Formula	Space group	Case	Functional	Result
WTaS₄	P6̄m2	at 1.5 GPa	optB88-vdW	volume 18.6 Å³/atom
PtNiSi	P63/mmc	at 10 GPa	WC	density of states at the Fermi level 0.499 states/eV per atom
cubic perovskite CsPbBr₃	-	(111)-plane biaxial strain: -1%	PET-OMat-S (machine-learned potential)	energy relative to the unstrained cell 0.538 meV/atom; mean in-plane stress, positive in tension -0.195 GPa
Zr₃SiO₈	Pmm2	-	revPBE	electron effective mass 0.57 m_e
CoNi₂Si₆	Cmmm	-	DFT-LDA	density 5.080 g/cm³; mean distance to the nearest neighbour 2.289 Å; lattice constant a 5.319 Å; lattice constant b 15.97 Å; lattice constant c 5.309 Å
KFe2F7	Cmmm	-	PBE+U	formation energy -2.73 eV/atom
Ca₃BN₃	P4/mmm	-	DFT (PBEsol)	electron effective mass 0.36 m_e
ordered W₀.₂₅Mo₀.₇₅	P2/m	under uniaxial strain of +3% in the [100] direction	DFT (PBE)	density of states within about 0.2 eV of the Fermi level 0.585 states/eV per atom; mean Fermi velocity 6.906 10⁵ m/s; energy relative to the unstrained cell 11.58 meV/atom; uniaxial stress, positive in tension 7.911 GPa
Na₂HCl	R3̄m	-	PET-OMat-S+D3(BJ) (machine-learned potential)	elastic constant C44 18.65 GPa; Poisson's ratio (Hill average) 0.227; longitudinal speed of sound in a polycrystal 5.021 km/s; transverse speed of sound in a polycrystal 2.983 km/s; elastic Debye temperature 376.6 K
GeSi3O8	C2/m	+1% biaxial strain in the (100) plane	DFT-LDA	calculated band gap 3.27 eV
alpha-cristobalite SiO2	P41212	-	non-SCC DFTB (tight binding)	energy relative to the C2221 structure -4.64 meV/atom
Fe₂Re	P6₃/mmc	-	DFT (PBE)	formation energy -0.01 eV/atom
CaGa₂HfO₆	R3̄	at 3 GPa	DFT (PBEsol)	volume 12.6 Å³/atom
Nb2Se5	C2/m	-	PBE+D2	formation energy -0.29 eV/atom
ordered Hf₀.₅Ti₀.₅TaSi₄	Pm	-	r2SCAN meta-GGA	lattice constant a 7.136 Å; lattice constant b 3.584 Å; lattice constant c 7.263 Å; density 7.495 g/cm³; mean distance to the nearest neighbour 2.515 Å; β of the conventional cell 104.2 °
Hf₄CN₃	Cmmm	(001)-plane biaxial strain: -1%	PET-MAD-S 1.6 (machine-learned potential)	volume 11.7 Å³/atom